Relaxed structures from a DFT study of N on Ge's site at the 30° Shockley partial in Ge (Fd-3m)

They can include metastable forms and reference structures, such as a clean host or a free molecule. Learned potentials proposed many of the starting structures, and made any amorphous part.

The defect in the dipole's cell (Ge575N, charge +1), relaxed in r2SCAN:
576
Lattice="21.4749 -19.7064 0.976 20.3655 19.7064 -0.8394 0 0 16.0607" pbc="T T T"
Ge 12.513 9.424 -0.337
Ge 28.793 10.197 -0.253
Ge 17.225 6.146 -0.161
Ge 26.49 6.968 -0.202
Ge 26.475 9.412 -0.198
Ge 14.851 10.242 -0.213
Ge 14.877 12.716 -0.187
Ge 17.285 3.687 -0.092
Ge 24.297 3.688 -0.057
Ge 24.192 6.139 -0.134
Ge 19.548 6.959 -0.133
Ge 19.526 9.418 -0.148
Ge 21.846 10.234 -0.145
Ge 21.853 12.692 -0.114
Ge 17.218 13.521 -0.123
Ge 24.169 13.51 -0.142
Ge 24.204 15.967 -0.074
Ge 21.98 2.862 -0.036
Ge 17.276 15.983 -0.044
Ge 19.617 16.809 -0.021
Ge 19.754 -0.414 0.089
Ge 15.201 0.402 0.074
Ge 22.056 0.407 0.067
Ge 12.936 -0.434 0.155
Ge 12.971 -2.907 0.288
Ge 26.891 -2.863 0.264
Ge 29.328 -6.945 0.425
Ge 10.751 -6.314 0.462
Ge 31.663 -6.088 0.526
Ge 10.742 -3.905 0.461
Ge 31.662 -3.589 0.46
Ge 8.425 -7.064 0.601
Ge 6.143 -2.906 0.704
Ge 34.017 -2.794 0.885
Ge 6.203 -0.418 0.878
Ge 3.946 0.423 0.976
Ge 41.29 -0.425 1.112
Ge 39.005 0.422 1.174
Ge 4.227 2.883 1.202
Ge 6.599 3.684 1.281
Ge 34.246 -0.323 1.351
Ge 6.647 6.153 1.368
Ge 34.596 6.218 1.539
Ge 34.482 3.793 1.563
Ge 8.996 6.94 1.58
Ge 11.346 10.273 1.641
Ge 13.712 6.136 1.747
Ge 29.986 6.898 1.71
Ge 29.975 9.372 1.739
Ge 9.6 -0.659 1.795
Ge 11.434 2.807 1.753
Ge 13.756 3.669 1.832
Ge 27.661 6.169 1.793
Ge 16.04 6.961 1.829
Ge 16.028 9.427 1.808
Ge 25.314 10.224 1.819
Ge 25.315 12.673 1.846
Ge 18.466 2.862 1.94
Ge 20.782 3.681 1.944
Ge 27.81 3.733 1.87
Ge 20.715 6.137 1.884
Ge 23.028 6.956 1.872
Ge 23.002 9.409 1.859
Ge 18.357 10.239 1.855
Ge 18.373 12.702 1.887
Ge 20.7 13.518 1.903
Ge 30.082 -0.394 2.005
Ge 25.572 0.416 2.018
Ge 25.494 2.867 1.967
Ge 32.106 3.103 1.962
Ge 20.75 15.977 1.979
Ge 23.074 16.804 1.958
Ge 16.289 -0.423 2.135
Ge 23.266 -0.411 2.064
Ge 11.749 0.379 2.134
Ge 18.589 0.407 2.092
Ge 18.758 -16.812 2.19
Ge 21.083 -15.982 2.169
Ge 21.14 -13.524 2.246
Ge 21.075 -3.685 2.211
Ge 16.422 -2.88 2.226
Ge 23.391 -2.864 2.214
Ge 16.537 -12.681 2.304
Ge 23.467 -12.707 2.263
Ge 16.525 -10.235 2.332
Ge 23.483 -10.244 2.295
Ge 18.838 -9.416 2.293
Ge 25.812 -9.429 2.344
Ge 18.816 -6.962 2.28
Ge 25.802 -6.963 2.322
Ge 14.173 -6.175 2.348
Ge 21.131 -6.142 2.269
Ge 14.129 -3.718 2.293
Ge 28.087 -3.673 2.316
Ge 28.129 -6.141 2.405
Ge 9.583 -3.017 2.433
Ge 30.406 -2.819 2.395
Ge 32.194 0.685 2.389
Ge 30.492 -10.278 2.51
Ge 11.898 -9.475 2.457
Ge 11.883 -7.033 2.483
Ge 32.842 -6.945 2.571
Ge 7.26 -6.233 2.613
Ge 7.28 -3.791 2.656
Ge 35.184 -6.143 2.782
Ge 7.577 0.369 2.802
Ge 35.224 -3.666 2.871
Ge 37.601 -2.889 2.948
Ge 2.828 -0.429 2.977
Ge 0.543 0.416 3.039
Ge 37.886 -0.432 3.173
Ge 35.635 0.427 3.274
Ge 7.798 2.819 3.271
Ge 35.706 2.905 3.448
Ge 10.175 6.08 3.624
Ge 33.396 6.915 3.567
Ge 10.171 3.582 3.686
N 31.113 3.853 3.702
Ge 31.108 5.913 3.689
Ge 12.51 6.939 3.726
Ge 12.514 9.425 3.679
Ge 28.793 10.215 3.732
Ge 29.161 3.021 3.84
Ge 26.508 6.965 3.822
Ge 26.478 9.414 3.815
Ge 14.849 10.249 3.8
Ge 14.869 12.725 3.827
Ge 14.952 2.853 3.885
Ge 17.276 3.68 3.924
Ge 24.27 3.686 3.932
Ge 17.218 6.141 3.854
Ge 24.202 6.141 3.876
Ge 19.541 6.957 3.882
Ge 19.524 9.417 3.865
Ge 21.844 10.235 3.869
Ge 21.859 12.694 3.898
Ge 17.211 13.523 3.898
Ge 24.178 13.511 3.87
Ge 24.225 15.97 3.935
Ge 28.986 0.492 3.998
Ge 21.962 2.859 3.96
Ge 17.262 15.985 3.982
Ge 19.601 16.809 4.001
Ge 19.795 -0.418 4.089
Ge 26.686 -0.345 4.08
Ge 15.076 0.4 4.122
Ge 22.096 0.406 4.065
Ge 22.211 -16.817 4.171
Ge 17.642 -15.965 4.221
Ge 24.554 -15.989 4.195
Ge 17.59 -3.707 4.233
Ge 24.587 -3.662 4.246
Ge 19.895 -2.875 4.205
Ge 12.768 -0.459 4.232
Ge 17.681 -13.511 4.292
Ge 24.619 -13.527 4.274
Ge 19.996 -12.692 4.264
Ge 26.96 -12.716 4.341
Ge 20.001 -10.232 4.296
Ge 22.323 -9.414 4.299
Ge 15.33 -7.003 4.342
Ge 22.306 -6.951 4.285
Ge 17.641 -6.166 4.288
Ge 24.632 -6.131 4.314
Ge 12.972 -2.907 4.309
Ge 26.913 -2.816 4.286
Ge 13.025 -10.329 4.431
Ge 26.986 -10.244 4.366
Ge 15.34 -9.466 4.35
Ge 29.335 -6.945 4.439
Ge 29.326 -9.431 4.488
Ge 10.702 -6.18 4.484
Ge 31.672 -6.09 4.538
Ge 10.685 -3.716 4.491
Ge 31.683 -3.593 4.473
Ge 8.414 -7.038 4.601
Ge 6.186 -2.935 4.708
Ge 6.399 -0.466 4.824
Ge 34.057 -2.815 4.877
Ge 4.096 0.403 4.941
Ge 32.272 0.689 4.914
Ge 41.221 -0.425 5.171
Ge 38.934 0.42 5.244
Ge 4.25 2.873 5.206
Ge 34.429 -0.364 5.255
Ge 32.134 3.112 5.347
Ge 6.613 3.675 5.277
Ge 34.507 3.808 5.411
Ge 6.656 6.147 5.373
Ge 34.607 6.23 5.552
Ge 9.002 6.938 5.59
Ge 29.976 6.901 5.698
Ge 29.971 9.373 5.691
Ge 11.345 10.273 5.656
Ge 11.403 2.79 5.783
Ge 27.795 3.722 5.838
Ge 13.701 6.124 5.767
Ge 27.655 6.16 5.835
Ge 16.032 6.954 5.844
Ge 16.025 9.421 5.819
Ge 25.313 10.221 5.833
Ge 30.271 -0.357 5.946
Ge 18.47 2.863 5.95
Ge 25.474 2.868 5.915
Ge 13.738 3.652 5.853
Ge 20.717 6.138 5.894
Ge 23.029 6.955 5.882
Ge 23.001 9.408 5.871
Ge 18.357 10.234 5.869
Ge 18.377 12.695 5.898
Ge 25.309 12.669 5.865
Ge 20.704 13.517 5.914
Ge 20.784 3.682 5.953
Ge 20.758 15.976 5.986
Ge 23.084 16.805 5.963
Ge 16.326 -0.424 6.099
Ge 23.233 -0.412 6.106
Ge 18.616 0.408 6.073
Ge 25.528 0.419 6.083
Ge 18.74 -16.813 6.217
Ge 21.07 -15.981 6.196
Ge 21.071 -3.686 6.225
Ge 16.427 -2.881 6.231
Ge 23.385 -2.866 6.231
Ge 21.134 -13.522 6.267
Ge 16.546 -12.673 6.315
Ge 23.462 -12.7 6.282
Ge 16.528 -10.229 6.347
Ge 23.484 -10.237 6.311
Ge 18.84 -9.413 6.307
Ge 18.814 -6.961 6.298
Ge 25.811 -6.953 6.337
Ge 21.128 -6.142 6.285
Ge 14.136 -3.722 6.311
Ge 28.111 -3.651 6.332
Ge 11.574 0.353 6.256
Ge 11.898 -9.482 6.44
Ge 25.815 -9.422 6.36
Ge 11.887 -7.041 6.439
Ge 14.178 -6.178 6.352
Ge 28.143 -6.127 6.414
Ge 30.445 -2.797 6.404
Ge 30.494 -10.281 6.525
Ge 32.836 -6.946 6.591
Ge 7.252 -6.238 6.631
Ge 9.549 -3.006 6.582
Ge 7.257 -3.799 6.704
Ge 35.178 -6.145 6.803
Ge 35.216 -3.67 6.899
Ge 2.894 -0.426 6.934
Ge 7.39 0.406 6.927
Ge 37.579 -2.88 6.975
Ge 0.607 0.416 7.008
Ge 37.732 -0.41 7.236
Ge 9.529 -0.653 7.256
Ge 7.76 2.841 7.306
Ge 35.426 0.456 7.364
Ge 35.563 2.921 7.441
Ge 31.129 3.731 7.62
Ge 10.166 6.083 7.644
Ge 33.433 7.016 7.582
Ge 10.153 3.588 7.709
Ge 31.138 6.175 7.71
Ge 12.505 6.938 7.743
Ge 12.513 9.423 7.693
Ge 28.792 10.198 7.721
Ge 26.49 6.964 7.846
Ge 26.476 9.409 7.828
Ge 14.851 10.241 7.813
Ge 14.877 12.714 7.836
Ge 14.968 2.852 7.896
Ge 28.864 2.903 7.882
Ge 17.284 3.688 7.935
Ge 24.287 3.688 7.928
Ge 17.224 6.148 7.867
Ge 24.189 6.139 7.892
Ge 19.547 6.96 7.895
Ge 19.525 9.419 7.881
Ge 21.845 10.234 7.884
Ge 21.852 12.693 7.916
Ge 17.218 13.519 7.906
Ge 24.168 13.51 7.886
Ge 29.071 0.456 7.96
Ge 21.972 2.862 7.964
Ge 17.276 15.981 7.985
Ge 24.203 15.967 7.955
Ge 19.616 16.809 8.009
Ge 19.752 -0.414 8.115
Ge 26.767 -0.409 8.064
Ge 15.201 0.403 8.103
Ge 22.052 0.408 8.091
Ge 22.224 -16.818 8.179
Ge 17.551 -15.979 8.218
Ge 24.566 -15.991 8.199
Ge 17.59 -3.691 8.249
Ge 19.894 -2.868 8.22
Ge 12.936 -0.434 8.183
Ge 17.657 -13.523 8.312
Ge 24.624 -13.529 8.282
Ge 19.978 -12.704 8.282
Ge 19.992 -10.244 8.311
Ge 22.314 -9.425 8.315
Ge 22.299 -6.965 8.299
Ge 17.643 -6.147 8.304
Ge 24.623 -6.148 8.327
Ge 24.57 -3.687 8.258
Ge 12.971 -2.907 8.315
Ge 26.892 -2.861 8.298
Ge 26.966 -12.725 8.351
Ge 26.987 -10.251 8.379
Ge 13.054 -10.246 8.449
Ge 15.364 -9.426 8.367
Ge 15.337 -6.976 8.359
Ge 29.324 -9.433 8.502
Ge 29.328 -6.947 8.455
Ge 10.751 -6.314 8.486
Ge 10.743 -3.905 8.486
Ge 31.672 -3.595 8.5
Ge 8.424 -7.063 8.596
Ge 31.663 -6.092 8.558
Ge 6.142 -2.905 8.732
Ge 34.039 -2.834 8.914
Ge 6.201 -0.418 8.908
Ge 3.944 0.423 9.007
Ge 41.284 -0.424 9.14
Ge 38.997 0.418 9.201
Ge 4.222 2.882 9.235
Ge 6.596 3.683 9.314
Ge 34.254 -0.389 9.383
Ge 6.646 6.151 9.399
Ge 34.547 3.775 9.525
Ge 34.583 6.212 9.571
Ge 8.995 6.938 9.61
Ge 32.252 2.994 9.704
Ge 29.955 7.012 9.713
Ge 29.948 9.446 9.727
Ge 11.345 10.268 9.671
Ge 9.6 -0.661 9.823
Ge 11.437 2.807 9.784
Ge 13.713 6.136 9.778
Ge 27.664 6.159 9.838
Ge 16.028 9.429 9.838
Ge 25.317 10.226 9.846
Ge 13.76 3.669 9.864
Ge 27.706 3.708 9.895
Ge 20.714 6.138 9.912
Ge 16.041 6.962 9.859
Ge 23.026 6.955 9.901
Ge 23.005 9.409 9.887
Ge 18.359 10.239 9.886
Ge 18.373 12.701 9.918
Ge 25.316 12.674 9.872
Ge 20.701 13.518 9.934
Ge 25.552 0.411 10.049
Ge 18.472 2.864 9.964
Ge 25.419 2.866 9.957
Ge 20.789 3.682 9.964
Ge 20.75 15.977 10.01
Ge 23.074 16.804 9.988
Ge 23.253 -0.418 10.09
Ge 30.09 -0.396 10.051
Ge 18.591 0.41 10.121
Ge 18.718 -16.815 10.204
Ge 21.054 -15.986 10.19
Ge 21.07 -3.689 10.239
Ge 23.382 -2.872 10.243
Ge 16.291 -0.419 10.164
Ge 11.749 0.378 10.163
Ge 21.132 -13.528 10.277
Ge 16.524 -12.683 10.336
Ge 23.461 -12.711 10.293
Ge 23.478 -10.249 10.325
Ge 18.838 -9.417 10.322
Ge 18.815 -6.963 10.309
Ge 21.128 -6.146 10.298
Ge 14.132 -3.711 10.321
Ge 28.083 -3.683 10.35
Ge 16.425 -2.875 10.255
Ge 16.527 -10.234 10.363
Ge 25.808 -9.435 10.373
Ge 25.797 -6.97 10.353
Ge 14.176 -6.165 10.376
Ge 28.126 -6.149 10.434
Ge 30.402 -2.823 10.428
Ge 32.236 0.647 10.384
Ge 30.491 -10.281 10.54
Ge 11.899 -9.46 10.487
Ge 11.886 -7.022 10.509
Ge 9.585 -3.019 10.461
Ge 32.842 -6.951 10.602
Ge 7.265 -6.243 10.629
Ge 7.283 -3.799 10.678
Ge 35.19 -6.164 10.814
Ge 7.577 0.365 10.833
Ge 35.238 -3.698 10.902
Ge 37.605 -2.896 10.98
Ge 2.824 -0.428 11.007
Ge 0.537 0.415 11.069
Ge 37.888 -0.438 11.205
Ge 35.631 0.397 11.304
Ge 7.798 2.816 11.302
Ge 35.682 2.881 11.478
Ge 33.43 7.015 11.598
Ge 10.172 3.58 11.716
Ge 31.094 3.874 11.723
Ge 10.175 6.078 11.655
Ge 31.098 6.281 11.721
Ge 12.514 9.424 11.71
Ge 12.511 6.938 11.757
Ge 26.479 9.421 11.845
Ge 14.85 10.246 11.835
Ge 28.789 10.235 11.764
Ge 14.961 2.854 11.916
Ge 28.868 2.885 11.89
Ge 17.22 6.142 11.885
Ge 24.198 6.14 11.906
Ge 19.544 6.956 11.913
Ge 26.501 6.972 11.851
Ge 19.527 9.416 11.896
Ge 21.849 10.233 11.9
Ge 14.87 12.72 11.866
Ge 21.862 12.693 11.929
Ge 17.212 13.521 11.931
Ge 24.182 13.511 11.899
Ge 28.899 0.416 12.026
Ge 21.955 2.862 11.991
Ge 17.289 3.681 11.956
Ge 24.254 3.686 11.962
Ge 17.263 15.982 12.016
Ge 24.226 15.969 11.964
Ge 19.601 16.809 12.034
Ge 19.797 -0.413 12.119
Ge 26.637 -0.418 12.108
Ge 22.095 0.408 12.095
Ge 22.186 -16.818 12.198
Ge 24.538 -15.992 12.224
Ge 19.899 -2.868 12.235
Ge 15.079 0.401 12.153
Ge 17.617 -15.978 12.255
Ge 17.667 -13.522 12.323
Ge 24.614 -13.53 12.305
Ge 19.983 -12.702 12.295
Ge 19.992 -10.243 12.326
Ge 22.312 -9.428 12.33
Ge 22.292 -6.969 12.315
Ge 24.614 -6.157 12.343
Ge 17.654 -6.148 12.318
Ge 17.597 -3.694 12.263
Ge 24.558 -3.699 12.275
Ge 12.974 -2.904 12.339
Ge 26.872 -2.866 12.314
Ge 12.77 -0.457 12.263
Ge 26.956 -12.719 12.371
Ge 26.983 -10.248 12.396
Ge 15.37 -9.419 12.38
Ge 15.348 -6.97 12.372
Ge 13.071 -10.262 12.462
Ge 29.323 -9.435 12.518
Ge 29.332 -6.951 12.469
Ge 10.704 -6.176 12.515
Ge 10.686 -3.714 12.522
Ge 31.683 -3.602 12.503
Ge 8.411 -7.027 12.631
Ge 31.67 -6.097 12.568
Ge 6.192 -2.949 12.739
Ge 34.071 -2.857 12.906
Ge 6.401 -0.475 12.854
Ge 4.097 0.398 12.97
Ge 32.308 0.643 12.957
Ge 41.22 -0.425 13.204
Ge 4.245 2.87 13.232
Ge 34.44 -0.425 13.284
Ge 38.932 0.416 13.277
Ge 6.61 3.674 13.305
Ge 6.655 6.146 13.402
Ge 34.576 3.784 13.512
Ge 34.592 6.219 13.579
Ge 9.001 6.937 13.62
Ge 32.291 2.987 13.668
Ge 11.344 10.272 13.687
Ge 11.406 2.789 13.814
Ge 13.702 6.124 13.798
Ge 29.95 7.016 13.756
Ge 29.948 9.449 13.766
Ge 30.264 -0.369 13.95
Ge 13.742 3.651 13.883
Ge 27.701 3.709 13.884
Ge 20.718 6.138 13.928
Ge 27.659 6.16 13.851
Ge 16.034 6.953 13.876
Ge 23.03 6.953 13.915
Ge 16.026 9.42 13.853
Ge 23.005 9.407 13.905
Ge 18.359 10.232 13.9
Ge 25.315 10.224 13.865
Ge 18.379 12.694 13.93
Ge 25.31 12.671 13.898
Ge 20.707 13.515 13.945
Ge 18.48 2.865 13.989
Ge 25.417 2.866 13.979
Ge 20.798 3.683 13.997
Ge 20.76 15.975 14.017
Ge 23.086 16.804 13.994
Ge 16.33 -0.42 14.131
Ge 23.226 -0.419 14.138
Ge 18.621 0.41 14.106
Ge 25.514 0.411 14.11
Ge 21.053 -15.984 14.232
Ge 18.717 -16.816 14.259
Ge 21.128 -13.525 14.296
Ge 16.531 -12.678 14.345
Ge 23.457 -12.705 14.312
Ge 23.479 -10.242 14.342
Ge 18.84 -9.416 14.339
Ge 18.813 -6.962 14.329
Ge 21.125 -6.146 14.317
Ge 14.138 -3.714 14.344
Ge 21.066 -3.69 14.257
Ge 16.43 -2.876 14.263
Ge 23.377 -2.873 14.261
Ge 11.575 0.352 14.287
Ge 16.529 -10.231 14.376
Ge 25.811 -9.428 14.391
Ge 25.804 -6.962 14.367
Ge 14.182 -6.168 14.385
Ge 28.137 -6.136 14.444
Ge 28.099 -3.664 14.357
Ge 30.431 -2.803 14.425
Ge 11.9 -9.465 14.473
Ge 11.89 -7.029 14.473
Ge 30.493 -10.281 14.555
Ge 32.836 -6.947 14.622
Ge 9.551 -3.008 14.614
Ge 7.258 -6.25 14.675
Ge 7.261 -3.808 14.742
Ge 35.177 -6.147 14.845
Ge 35.213 -3.671 14.944
Ge 37.577 -2.88 15.008
Ge 2.896 -0.428 14.965
Ge 0.609 0.416 15.039
Ge 7.391 0.404 14.956
Ge 9.53 -0.655 15.288
Ge 37.736 -0.411 15.274
Ge 7.76 2.84 15.333
Ge 35.431 0.459 15.381
Ge 35.586 2.924 15.535
Ge 33.435 7.015 15.612
Ge 10.152 3.588 15.737
Ge 10.166 6.083 15.674
Ge 31.138 6.176 15.715
Ge 31.134 3.733 15.794
Ge 12.505 6.939 15.773
Ge 14.969 2.852 15.928
Ge 28.864 2.898 15.883
Ge 29.069 0.45 15.969
Ge 26.766 -0.411 16.084
Ge 22.227 -16.818 16.207
Ge 24.568 -15.992 16.227
Ge 17.569 -15.977 16.299
Ge 17.659 -13.521 16.34
Ge 24.625 -13.53 16.311
Ge 19.98 -12.702 16.313
Ge 19.993 -10.243 16.343
Ge 22.314 -9.424 16.347
Ge 22.299 -6.964 16.33
Ge 17.643 -6.147 16.336
Ge 17.59 -3.691 16.281
Ge 24.568 -3.687 16.287
Ge 19.894 -2.869 16.254
Ge 26.966 -12.724 16.381
Ge 26.987 -10.25 16.409
Ge 15.365 -9.427 16.395
Ge 15.337 -6.977 16.39
Ge 24.622 -6.148 16.358
Ge 13.055 -10.247 16.476
Ge 29.324 -9.432 16.533
